DFT results

When Au on Si's site next to interstitial O in diamond cubic Si (Fd-3m) (charge 0, Cs symmetry, local vibrational mode: the highest of 2, an asymmetric Si-O-Si stretch) is calculated with r2SCAN meta-GGA, the ν<sub>harm</sub>(¹⁸O) − ν<sub>harm</sub>(¹⁶O) for isotopic substitution of the defect O is -49.4 1/cm.